- K2AgAu (Cmcm): DFT-r2SCAN total magnetic moment per atom 0.00 Bohr magnetons per atom
- YPdZn2 (Pmmn): DFT-r2SCAN total magnetic moment per atom 0.00 Bohr magnetons per atom
- TcO3Cl (R3m): r²SCAN+rVV10 total magnetic moment per atom 0.00 Bohr magnetons per atom
- VWCl6 (P2/m): r²SCAN+U+rVV10 theoretical smallest direct gap 1.10 eV
- ordered K0.5Na0.5AgCO3 (P1): DFT-r2SCAN mean atomic volume 13.5 Å3/atom
- PbLaSbO6 (P6322): DFT-HSE06 theoretical smallest direct gap 3.88 eV
- Ti2N2ClF (P2_1/m): r²SCAN+rVV10 formation energy per atom -2.19 eV per atom
- SrTc2O8 (P-3m1), nonmagnetic calculation: DFT-PBE mean atomic volume 22.7 Å3/atom
- LiVN2 (P4/nmm): DFT-r2SCAN formation energy per atom -1.01 eV per atom
- Sr(OH)F·H2O (Pmc2_1), compare: mixture: PBEsol against the same mixture PBEsol energy relative to the mixture of competing phases 23 meV per atom
- Zn2P2Se6 (R-3), gap: HSE06, wavelength: 589, thickness: 500: an independent-particle absorption spectrum (r²SCAN+rVV10, shifted to HSE06's gap) theoretical optical absorption edge minus bandgap 0.51 eV, polarization anisotropy of the absorption onset 0.41 eV, α(589 nm) 0.00 per μm, maximum theoretical power conversion efficiency (PCE) of a solar absorber layer 500 nm thick 7.2 %, real refractive index (589 nm) 3.06, Δn(589 nm) 0.627
- LiMgGaF6 (P4_2nm): DFT-r2SCAN formation energy per atom -3.30 eV per atom
- Ca2Zn2P2Te (R3m): r²SCAN+rVV10 total magnetic moment per atom 0.00 Bohr magnetons per atom
- KTiF5 (Imma): DFT-PBEsol total magnetic moment per atom 0.00 Bohr magnetons per atom
- Co9Se8 (P1): DFT-r2SCAN total magnetic moment per atom 0.07 Bohr magnetons per atom
- K2NiF6 (Fm-3m): DFT-HSE06 theoretical smallest direct gap 4.75 eV, ρ_calc 3.01 g/cm3
- PbMg(CO3)2 (R-3): a fit to the RPA's screening (on r²SCAN's bands) screening parameter μ 1.39 Å⁻¹
- YbTa4Ge4 (P-1): DFT-r2SCAN mean atomic volume 17.3 Å3/atom
- MnCrGeO6 (Amm2): r²SCAN+U total magnetic moment per atom 0.22 Bohr magnetons per atom
- BaZrS3 (Cmc2_1): DFT-HSE06 theoretical band gap 0.76 eV; vs experiment: BaZrS3 (perovskite, Pnma): band gap 1.73 eV (direct, UV-Vis and photoluminescence)
- HfMo2B6 (P6/mmm): DFT-PBE total magnetic moment per atom 0.00 Bohr magnetons per atom
- PaB2O5 (I4_1/amd): DFT-r2SCAN ρ_calc 5.37 g/cm3, E_compound − E_competing phases 13 meV per atom, E_coh 7.14 eV per atom
- NiPdTe2 (P-3m1), compare: elements: DFT (LDA) V0 (LDA) 18.90 Å3/atom, energy of formation ΔEf (DFT-LDA) -0.294 eV per atom
- Cs4NiAg2O2 (P4_2/mmc): DFT-PBE mean atomic volume 38.0 Å3/atom